DFT results

According to r2SCAN+rVV10, the etch step *ZrF + HF(g) → *ZrF-F + H (on 1 O) (HF splitting its H-F bond; once the site has reacted with 1 HF) on clean (-111)-oriented slab of monoclinic ZrO2 (1.33 nm² surface cell) has a ZPE correction to the adsorption energy before reaction of 0.06 eV and a zero-point energy correction to the reaction energy, from separated reactants to product of 0.11 eV.
According to r2SCAN+rVV10, the reaction Hf(NMe2)4 → Hf(NMe2)3* + NMe2* (dissociative adsorption) on bare β-Ga2O3(010) (1.37 nm² cell) has a ZPE correction to the adsorption energy of the unreacted adsorbed state of 0.09 eV and a zero-point energy correction to the reaction energy from the separated reactants to the product of 0.08 eV.
At the r2SCAN+rVV10 level, the ligand transfer F* + BCl3 → Cl* + BFCl2, which hands Cl to a top Hf atom (originally bonded to 5 F and 3 O; already with 2 Cl in place of as many F; already 2.8 Å from its original site) on fluorinated (-111) facet of m-HfO2 carrying 18.3 F per square nanometre (1.31 nm² surface cell) (remark: the starting surface has a lower form; the surface is metastable, as it has a lower form) shows a ZPE correction to the adsorption energy before reaction of 0.03 eV.
At the r2SCAN+rVV10 level, the reaction H2S(g) → SH* + H* (dissociative adsorption) at neighbouring atoms of two dimers in one row (bare Si and bare Si) on bare silicon (001) wafer surface, 2×1 reconstructed (2.36 nm² surface cell) shows a ZPE correction to the adsorption energy of the unreacted adsorbed state of 0.08 eV and a zero-point energy correction to the reaction energy from the separated reactants to the product of 0.08 eV.
At the r2SCAN+rVV10 level, the etch step CHF3(g) → CF2 (near the surface, with no covalent bond to it) + F (on 1 Ti) + H (on 1 O) (CHF3 breaking its C-F bond) on adsorbate-free anatase TiO2(001) (1.28 nm² surface cell) shows a ZPE correction to the adsorption energy before reaction of 0.04 eV and a zero-point energy correction to the reaction energy, from separated reactants to product of -0.10 eV.
At the r2SCAN+rVV10 level, the reaction BH3(g) + H* → BH2* + H2(g) (exchange with a surface group; the two bonds swap partners) at a surface Si atom on H-covered Si0.5Ge0.5(001)-2×1, strained to the lattice of Si (−2.0%) (2.36 nm² cell) (remark: one random arrangement of the alloy) shows a ZPE correction to the adsorption energy of the unreacted adsorbed state of 0.12 eV.
At the r2SCAN+rVV10 level, the etch step (*O)SiF3 + HCOOH(g) → *OH + SiF3(OCHO)(g) (HCOOH breaking the last Si-O back bond; once the site has reacted with 2 HF) on amorphous SiO2 with 4.1 OH per nm² (at the Si that starts bonded to F at 1.56, F at 1.57, F at 1.57 and O at 1.60 Å, whose 1.60 Å bond breaks, 1.45 nm² cell) (remark: one patch of a glass that a learned potential made; one site of one small amorphous model; the surface is metastable, as it has a lower form) shows a zero-point energy correction to the adsorption energy prior to reaction of 0.04 eV and a ΔE_ZPE (separated reactants → separated products) of -0.01 eV.
According to r2SCAN+rVV10, the reaction MoCl5 → MoCl4* + Cl* (dissociative adsorption) on bare W(110) (1.13 nm² cell) has a ZPE correction to the adsorption energy of the unreacted adsorbed state of 0.02 eV and a zero-point energy correction to the reaction energy from the separated reactants to the product of 0.02 eV.
According to r2SCAN+rVV10, the ligand transfer O* + NbF5 → O-NbF4* + F*, which hands F to a top W atom (originally bonded to 5 O) on clean (001)-oriented slab of monoclinic WO3 (1.08 nm² surface cell) has a ZPE correction to the adsorption energy before reaction of 0.04 eV.
According to r2SCAN+rVV10, the reaction Hf(NMe2)4 → Hf(NMe2)3* + NMe2* (dissociative adsorption) on bare hexagonal La2O3(0001) (1.20 nm² surface cell) has a ZPE correction to the adsorption energy of the unreacted adsorbed state of 0.00 eV and a zero-point energy correction to the reaction energy from the separated reactants to the product of 0.00 eV.
At the r2SCAN+rVV10 level, the reaction Zn(C2H5)2(g) → ZnC2H5* + C2H5* (dissociative adsorption) at the two atoms of one dimer (bare As and bare As) on bare (001) face of GaAs with the β-type centered (4×4) reconstruction (middle dimer in its block, cell area 1.28 nm²) shows a ZPE correction to the adsorption energy of the unreacted adsorbed state of 0.00 eV.
At the r2SCAN+rVV10 level, the ligand transfer F* + TiCl4 → Cl* + TiFCl3, which hands Cl to a top Al atom (originally bonded to 5 F) on α-AlF3(01-12) at its fivefold site (1.92 nm² cell) shows a ZPE correction to the adsorption energy before reaction of 0.03 eV.
According to r2SCAN+rVV10, the etch step (*NH)(*O)SiF2 + H2O(g) → (*O)SiF2(OH) + *NH2 (H2O breaking the Si-N back bond; once the site has reacted with 1 HF) on amorphous Si2N2O with surface concentrations [NH2] = 1.7 nm⁻², [OH] = 3.4 nm⁻² and [NH] = 3.4 nm⁻² (at the Si that starts bonded to F at 1.58, F at 1.60, O at 1.62 and N at 1.68 Å, whose 1.68 Å bond breaks, 1.18 nm² cell) (remark: one patch of a glass that a learned potential made; one site of one small amorphous model; the surface is metastable, as it has a lower form) has a zero-point energy correction to the adsorption energy prior to reaction of 0.11 eV.
According to r2SCAN+rVV10, the reaction H(g) + SiH2Cl* → SiH2* + HCl(g) (abstraction by a radical) at a surface C atom at a step's edge on otherwise H-terminated 4H-SiC(0001) with bilayer steps (C-H at a neighbouring site, 2.62 nm² periodic surface cell) has a ZPE correction to the adsorption energy of the unreacted adsorbed state of 0.02 eV.
According to r2SCAN+rVV10, the reaction Si3H8(g) + H* → SiH3* + Si2H6(g) (exchange with a surface group; the molecule's Si atom gives one of its own H atoms to the leaving group, and takes the surface's) at a surface Si atom on H-terminated Si(001)-(2×1) with one subsurface P atom directly below the reaction site (2.36 nm² surface cell) has a ZPE correction to the adsorption energy of the unreacted adsorbed state of 0.04 eV.
According to r2SCAN+rVV10, the reaction HfCl4 → HfCl3* + Cl* (dissociative adsorption) on monolayer h-BN (1.35 nm² supercell) has a ZPE correction to the pre-reaction adsorption energy of 0.00 eV and a zero-point correction to the reaction energy (from the separated reactants to the product) of -0.01 eV.